{"compound": "Ru(0001) (clean surface)", "system": "reaction [C3H3N2]* + Ru(tmm)(CO)3 → [C3H3N2]Ru(tmm)(CO)2* + CO (Ru(tmm)(CO)3 = tricarbonyl(trimethylenemethane)ruthenium) at a full inhibitor layer of imidazole (bound by imidazole → C3H3N2* + ½ H2; 4.4 per nm²), 1.57 nm² cell, gas at 10 Pa", "method": "transition-state theory on r2SCAN+rVV10", "remark": "not checked against measurements; a spectator ligand has slipped on or left its metal; an unconfirmed saddle; the separated products may be too high; the top may be a constrained point on the way into the layer; with estimated vibrations", "log10 of the net rate per site in s⁻¹, ignoring competing reactions (150 °C)": -11.7, "log10 of the net rate per site in s⁻¹, ignoring competing reactions (250 °C)": -9.7, "log10 of the net rate per site in s⁻¹, ignoring competing reactions (350 °C)": -8.3}
{"compound": "Cu(111) (clean surface)", "system": "reaction Ru(tmm)(CO)3 → Ru(CO)3* + tmm* (Ru(tmm)(CO)3 = tricarbonyl(trimethylenemethane)ruthenium) at a full inhibitor layer of p-toluidine (bound by toluidine → C7H8N* + ½ H2; 4.0 per nm²), less one molecule per cell,, 1.48 nm² cell, gas at 10 Pa", "method": "transition-state theory on optB88-vdW//r2SCAN+rVV10", "remark": "not checked against measurements; from a constrained structure, not a true saddle; the inhibitors move aside, over an unknown barrier; the product can fall back, so it assumes a further step that takes 1 s; the top may be a constrained point on the way into the layer; with estimated vibrations", "log10 of the net rate per site in s⁻¹, ignoring competing reactions (150 °C)": -13.9, "log10 of the net rate per site in s⁻¹, ignoring competing reactions (250 °C)": -13.8, "log10 of the net rate per site in s⁻¹, ignoring competing reactions (350 °C)": -13.7}